First-principles data

In the lab, Ti2InN (P63/mmc) shows a band gap of 0 eV (Cr2AlC type, a metal, no gap). HSEsol gives Ti₂InN MAX phase a calculated electronic band gap of 0.00 eV.

r²SCAN gives rhombohedral Sn₄SSeTe₂ [R3m, no. 160] (biaxial ε_∥ = +2.4%, (112̄0) plane) (remark: doubtful: the cells may differ in a second way, such as a distortion that only some of them made, so their differences needn't come from the stated change; without LO-TO splitting) a highest Γ-point phonon frequency of 196 cm-1.

DFT-LDA predicts that trigonal Ge₂P₂Te₅ [P3̄m1, no. 164] (remark: without LO-TO splitting) has a highest Γ-point phonon frequency of 275 cm-1.

r²SCAN predicts that rhombohedral NbAl₅ [R3̄c, no. 167] has a bulk resistivity at room temperature of 13.8 micro-ohm cm.

PBEsol+U predicts that AlB2-type ErSi₂ (remark: not the ground state; doubtful: the run may have ended in a false, metastable or unconverged electronic or spin state) has a minimum optical phonon frequency ω_min at the Γ point (imaginary modes negative) of 85.10 cm-1.

DFT-LDA gives YTiInAl [P4mm] (on the lattice of YScInAl) a net magnetization of 0.15 Bohr magnetons per atom.

r²SCAN predicts that cubic FePdNi₄ [F4̄3m, no. 216] has a minimum optical phonon frequency ω_min at the Γ point (imaginary modes negative) of 33.04 cm-1.

HSE gives hexagonal Mo₂P₃ [P6̄m2, no. 187] (biaxial ε_∥ = +1.5%, (0001) plane) a minimum optical phonon frequency ω_min at the Γ point (imaginary modes negative) of 148.7 cm-1.

HSE06+D3(BJ) gives monoclinic SnPtS₂Se₂ [C2/m, no. 12] (+1.6% [001] uniaxial strain) (remark: without LO-TO splitting) a highest Γ-point phonon frequency of 336 cm-1.

GGA-PBEsol predicts that Cd2InN [R-3m] (on the lattice of Mg2InN) has a bulk resistivity at room temperature of 48.5 micro-ohm cm.

r²SCAN predicts that tetragonal YPt₂Cu [P4/mmm, no. 123] (remark: without LO-TO splitting) has a highest Γ-point phonon frequency of 204 cm-1.

HSE06+D3(BJ) predicts that monoclinic CH₅NO₂ [Pc, no. 7] (under 4 GPa) (remark: without LO-TO splitting) has a highest Γ-point phonon frequency of 3340 cm-1.

SOGGA11 gives cubic MgTiPtZn [F4̄3m, no. 216] a calculated electronic band gap of 0.00 eV.

DFT-LDA predicts that monoclinic AlHF₂ [C2/c, no. 15] has a mixing enthalpy with respect to R3̄c AlH₃ and R3̄c AlF₃ of 38.49 meV atom⁻¹.

GGA-PBEsol predicts that monoclinic NaAgO₂ [C2/c, no. 15] has a hole conductivity effective mass (directional harmonic mean) of 2.475 mₑ.

GGA-PBEsol gives tetragonal NbAlN₂ [I4₁/amd, no. 141] an atomic volume of 9.6 Å³/atom.

r²SCAN predicts that tetragonal Mg₅OTe₄ [I4̄m2, no. 119] (remark: without LO-TO splitting) has a highest Γ-point phonon frequency of 392 cm-1.

GGA-PBEsol predicts that K3ScCl6 [R-3] has a calculated smallest direct gap of 4.271 eV.

r²SCAN gives monoclinic Sc₂YGaN₄ [C2/m, no. 12] a minimum optical phonon frequency ω_min at the Γ point (imaginary modes negative) of -104.8 cm-1, a mean electronic dielectric constant ε_∞ of 8.721 and a n_avg (long-wavelength limit, mean over directions) of 2.953.

GGA-PBEsol predicts that LaAl2LuO6 [P3m1] has a heat of formation of -2.91 eV/atom.

HSE predicts that VRuCoSi3 [R3m] (+2% biaxial strain in the (0001) plane) has a density of states within about 0.2 eV of the Fermi energy of 0.417 states/eV per atom, a ΔE vs. the undeformed cell of 11.62 meV atom⁻¹ and an average of the two in-plane principal stresses (tension taken as positive) of 6.526 GPa.

r²SCAN predicts that hexagonal FrYTe₂ [P6₃/mmc, no. 194] has an atomic volume of 40.7 Å³/atom.

HSE predicts that InAl5AsSb5 [P3m1] has a minimum optical phonon frequency ω_min at the Γ point (imaginary modes negative) of 32.83 cm-1.

r²SCAN predicts that CaPdCu4 [F-43m] has a minimum optical phonon frequency ω_min at the Γ point (imaginary modes negative) of 89.58 cm-1.